Within HSE06, GeSc2Te4 (R-3m) (+0.5% (0001) biaxial strain) is found to have a computed E_gap of 1.27 eV.
AgIn3Sb2Te2 (P-4m2) (+2% biaxial strain in the (001) plane) was studied in HISS+SOC, where its computed E_gap equals 0.43 eV.